Within DFT (r2SCAN), Cu$_2$Ag$_5$ (C2/m, #12) is found to have a volume of 15.6 Å³/atom.

bismuth orthoniobate (BiNbO$_4$) (I4$_1$/a, #88) was studied in DFT (r2SCAN), where its mean Bader basin volume (Bi) equals 16.1 Å³, its mean Bader basin volume (Nb) equals 10.1 Å³ and its mean Bader basin volume (O) equals 13.5 Å³.

HfVGa (I4/mmm, #139) was studied in DFT (r2SCAN) (remark: metallic, and in good metals electrons carry most of the heat), where its bulk over shear modulus equals 1.76, its longitudinal sound speed equals 4.88 km/s, its transverse sound speed equals 2.78 km/s, its mean sound speed equals 3.08 km/s, its Debye temperature equals 357 K and its minimum lattice thermal conductivity equals 0.88 W/(m K).

CaY (P$\bar{3}$m1, #164) was studied in DFT (r2SCAN), where its volume equals 37.3 Å³/atom.

Within r²SCAN shifted to the HSE06 gap, Nb$_4$O$_5$ (P4$_2$/nmc, #137) is found to have a refractive index at long wavelengths of 4.00, an electronic permittivity of 16.0, a refractive index at 589 nm of 3.89, a birefringence at long wavelengths of 0.582, a birefringence at 589 nm of 0.251 and an onset of direct absorption at 1 per μm of 0.95 eV.

C$_{24}$H$_{16}$FeN$_{10}$Se$_2$ (P$\bar{1}$, #2) was studied in r²SCAN+rVV10 shifted to the HSE06 gap, where its refractive index at 589 nm (at 31° from b) equals 1.86, its refractive index at 589 nm (at 47° from a) equals 2.22 and its refractive index at 589 nm (at 51° from c) equals 2.32.

Y2CoAs (Amm2) was studied in DFT (r2SCAN), where its nearest neighbours (Co–As) equals 2.63 Å, its nearest neighbours (Y–Co) equals 2.91 Å and its nearest neighbours (Y–As) equals 2.94 Å.

La2ZnAl7 (P4mm) was studied in DFT (r2SCAN), where its interband ε2 (3 eV) equals 20 and its interband ε2 (5 eV) equals 7.0.